With rev-vdW-DF2, we obtain for TaBr5 adsorbed on Si-terminated TaSi2(10-12) precovered with 6.5 I per nm² (1.53 nm² cell) (remark: the surface itself rearranges; an adsorbed state may be short-lived; the search may have missed a lower arrangement of the layer) a longest intra-adsorbate Ta-Br bond length of 2.50 Å.